Comparing methods with experiment: density

NASICON-type KZr2(PO4)3
- calculated, DFT (r2SCAN): 3.15 g/cm³
- lab: 3.22 g/cm³ (single crystal, X-ray density, X-ray diffraction)
- lab: 3.23 g/cm³ (single crystal)
- lab: 3.194 g/cm³ (kosnarite, single crystal, measured specific gravity)

TeO2 (Pbca)
- calculated, HSE06+D3: 6.17 g/cm³
- lab: 5.9 g/cm³ (tellurite, specific gravity of mineral)

CsNdZnTe3 (Cmcm)
- calculated, r2SCAN+rVV10: 5.42 g/cm³
- calculated, DFT-PBE: 5.1 g/cm³
- calculated, DFT (r2SCAN): 5.2 g/cm³
- calculated, hybrid DFT (HSE06): 5.16 g/cm³
- lab: 5.45 g/cm³ (orthorhombic, 153 K, calculated from X-ray cell)

hexagonal close-packed Tl
- calculated, r2SCAN+rVV10: 11.69 g/cm³
- calculated, DFT-PBEsol: 11.84 g/cm³
- calculated, DFT-PBE: 10.91 g/cm³
- calculated, DFT (r2SCAN): 11.28 g/cm³
- lab: 11.8 g/cm³ (hexagonal, single crystal, 300 K)
- lab: 11.85 g/cm³ (hex)